DFT results

| Compound | Symmetry | Case | Method | Remark | Result |
|---|---|---|---|---|---|
| zinc-blende boron nitride | - | pair made of the B vacancy and C on the B site, q = -2, point group Cs | HSE06 at r²SCAN's lattice | - | shortest C–N bond length at the defect 1.395 Å |
| HfO2 (hafnium dioxide) | Pca2_1 | pair made of N on the O site and C on the O site, charge state +3, 3-fold coordinated O site, C1 symmetry | r2SCAN | the structure may be metastable in r2SCAN | d(C–N) at the defect 1.274 Å; net spin magnetic moment 0 μ_B |
| Pt(111) with a quarter monolayer of O adsorbed at fcc hollows in a (2×2) pattern | - | C atom (in C5H4N; bonded to N and C, and to O of the surface) of reacted pyridine (split into C5H4N (on O and Pt) and H (on Pt)), θ = 0.94 nm⁻² | r²SCAN+rVV10 | other products may be lower | C-N bond distance 1.36 Å; interatomic distance between bonded C atoms 1.42 Å; adsorbate–substrate bond distance d(C–O) 1.29 Å; height along the surface normal, measured from the adsorbate-free slab's topmost heavy atom 1.6 Å |